Computed values

ordered Sn$_{0.5}$Ge$_{0.5}$Se (space group No. 5) was studied in r²SCAN, where its calculated density equals 5.623 g/cc, its avg. NN distance r$_{NN}$ equals 2.678 angstrom, its lattice parameter a equals 14.26 angstrom, its unit-cell parameter b equals 8.724 angstrom, its lattice parameter c equals 7.105 angstrom and its conventional unit cell angle β equals 111.0 degrees. Within r²SCAN, Pb$_3$HfTi$_2$O$_9$ (space group No. 6) is found to have a calculated density of 8.711 g/cc, an avg. NN distance r$_{NN}$ of 2.028 angstrom, a lattice parameter a of 5.771 angstrom, a unit-cell parameter b of 3.985 angstrom, a lattice parameter c of 8.954 angstrom and a conventional unit cell angle β of 105.7 degrees. TlGeTe$_3$ (space group No. 11) (under 0.5 GPa pressure) was studied in r²SCAN (remark: doubtful: the cells may differ in a second way, such as a distortion that only some of them made, so their differences needn't come from the stated change), where its calculated density equals 7.163 g/cc, its avg. NN distance r$_{NN}$ equals 3.004 angstrom, its shortest Te–neighbor distance in the first coordination shell equals 2.863 angstrom, its longest Te–neighbour distance in the first coordination sphere equals 3.665 angstrom and its relative volume variation equals -3.828 %. Within PBEsol, MnTcF$_6$ (space group No. 225) (ferromagnetic (111) planes stacked antiferromagnetically) (remark: doubtful: a missing or small moment may come from starting with too little spin, or none) is found to have a calculated density of 3.496 g/cc and an avg. NN distance r$_{NN}$ of 1.949 angstrom. Within r²SCAN, MgScAu$_4$Zn$_2$ (space group No. 160) (R3m-type order, 50% pairs of dissimilar atoms) is found to have a calculated density of 12.02 g/cc and an avg. NN distance r$_{NN}$ of 2.737 angstrom. GdPd$_2$P$_2$ (space group No. 139) was studied in PBEsol, where its calculated density equals 8.862 g/cc, its avg. NN distance r$_{NN}$ equals 2.471 angstrom, its lattice parameter a equals 4.058 angstrom, its lattice parameter c equals 9.834 angstrom and its ⟨d⟩ from the Pd site to its 4 NNs equals 2.442 angstrom. Measurements on it find a = 4.081, c = 9.858 Å (ThCr2Si2 type, X-ray powder diffraction). Within r²SCAN, CrSi (space group No. 198) (-4.5% [110] uniaxial strain) is found to have a calculated density of 5.739 g/cc, an avg. NN distance r$_{NN}$ of 2.276 angstrom, a shortest Cr–neighbor distance in the first coordination shell of 2.245 angstrom, a longest Cr–neighbour distance in the first coordination sphere of 2.848 angstrom and an average strain perpendicular to the loading direction of 1.250 %. Experimentally, unstrained CrSi (cubic, P213) has a density of 5.43 g/cm³ (theoretical density). Within HSE06, KNa$_2$P (space group No. 59) is found to have a calculated density of 1.719 g/cc, an avg. NN distance r$_{NN}$ of 3.061 angstrom, a lattice parameter a of 4.925 angstrom, a unit-cell parameter b of 6.442 angstrom, a lattice parameter c of 7.067 angstrom and a ⟨d⟩ from the K site to its 16 NNs of 3.823 angstrom.